Calculated properties

PBE+D3(BJ) run on MgLi₂ in Cmcm (remark: doubtful: it includes the strain energy of another functional's geometry) finished: heat of formation = -0.1 eV per atom
r²SCAN run on lanthanum orthotantalate in P2/c, (010) slab, 5.7 Å thick film finished: E_vac − E_VBM = 7.1 eV